Calculated properties

HfAs [Cmcm] by r²SCAN → formation energy from the elements -1.07 eV per atom
Sr<sub>5</sub>SnS<sub>6</sub> [C2/m, no. 12] by LDA (remark: doubtful: it includes the strain energy of another functional's geometry) → formation energy from the elements -2.12 eV per atom
NiPtCu<sub>12</sub> [P-1, no. 2] by MACE-MPA-0 (machine-learned potential) → formation energy from the elements -0.03 eV per atom
In<sub>2</sub>Ga<sub>2</sub>P<sub>3</sub>As [P3m1, no. 156] by PBEsol → formation energy from the elements -0.24 eV per atom
LuO12Sb5Te [P1, #1] by rev-vdW-DF2 → formation energy from the elements -1.68 eV per atom
HfPtSe3Te [Cm] by LDA (remark: doubtful: it includes the strain energy of another functional's geometry) → formation energy from the elements -0.73 eV per atom
MgZn<sub>2</sub>S<sub>2</sub>Te [Imm2, no. 44] by r²SCAN → formation energy from the elements -0.98 eV per atom
Mg2Cu3Ga [P63/mmc] by SevenNet-l3i5 (machine-learned potential) → formation energy from the elements -0.22 eV per atom